C20H46N2O2Zn2 (P-1); DD-PBE0; calculated minimum direct energy gap 7.348 eV